Computed values

A (100)-oriented surface of sodium cuprate(III) in Cmcm was studied in r²SCAN+U+rVV10, where its specific surface energy equals 0.5 J/m^2.
a HgAgBa4GeSb(102) slab in P4/mmm was studied in r²SCAN (remark: perhaps lowered by a distortion), where its specific surface energy equals 0.5 J/m^2.
Within r²SCAN+rVV10, the (100) surface of Cs2CaSnI6 in P21/c is found to have a specific surface energy of 0.2 J/m^2.
Within r²SCAN, a Nb12Sn7O44(010) slab in P-1 is found to have a specific surface energy of 1.0 J/m^2.
an AlPt2Li(331) slab in Fm-3m was studied in r²SCAN, where its specific surface energy equals 1.5 J/m^2.
a Ga2Ba5(201) slab in Ibam was studied in PBEsol, where its specific surface energy equals 0.4 J/m^2.
Within r²SCAN, a schafarzikite-type MgSb2O4(110) slab is found to have a specific surface energy of 0.3 J/m^2.
Within r²SCAN+U+rVV10, the (11-26) surface of CuNO3 in R-3c (remark: may be polar) is found to have a specific surface energy of 0.7 J/m^2.